First-principles data

DFT-r2SCAN run on RhAsO4 [#109] finished: conduction-band density-of-states effective mass = 0.75 m_0, effective density of states for electrons at T = 300 K = 1.6e+19 cm^-3, energy separation to the next conduction band = 0.85 eV, effective mass of a hole (m*_h) = 2.7 m_0, valence band DOS mass = 3.9 m_0, hole effective density of states (Nv) at 300 K = 1.9e+20 cm^-3